Calculated properties

cubic TaTlF₆ (Fm3̄m), Hf incorporated on the Ta sublattice (Hf_Ta), 1 out of 4
functional: GGA-PBEsol
lattice constant a: 9.035 Å
avg. dopant–NN distance (6 neighbors): 2.003 Å
volume change per atom: -11.38 %

Cu2ZnGeTe4 (I-42m), B substituting for Cu, 1 in 8
functional: r²SCAN
lattice constant a: 6.031 Å
c: 11.97 Å
avg. dopant–NN distance (4 neighbors): 2.347 Å
volume change per atom: -0.043 %

tetragonal Sn₅Mg₂ (P4/mbm), Pb incorporated on the Sn sublattice (Pb_Sn) (site 1 of 2), dopant: Pb, 5%
functional: r²SCAN
lattice constant a: 10.49 Å
c: 3.269 Å
volume change per atom: 1.077 %

orthorhombic CoNa₂Se₂ (Ibam)
functional: GGA-PBEsol
remark: not the ground state
lattice constant a: 6.398 Å
b-axis length: 11.90 Å
c: 5.717 Å